Within PBEsol, a (110) film of Cu4Al (about 12 Å thick ({210} on the underlying cubic axes)) is found to have an E_vac − EF of 4.39 eV.
Substitutional Pb on the Ga site (site 2 of 2) in Ga3Al4BN8 in Cm, No. 8 (1 out of 12) was studied in r²SCAN+rVV10, where its calculated largest spacing between adjacent energy levels near the Fermi level equals 1.998 eV and its calculated HOMO-LUMO energy gap ΔEHL equals 0.424 eV.
a (110)-oriented LaYInGa surface in F-43m, No. 216 (slab thickness = 5.3 Å) was studied in PBEsol, where its surface formation energy equals 0.96 J/m2.
Within rev-vdW-DF2, Cl substituting for N in BaPdN in P42/mmc (1 in 8) is found to have a DOS within ~0.4 eV of EF of 0.463 states/eV per atom.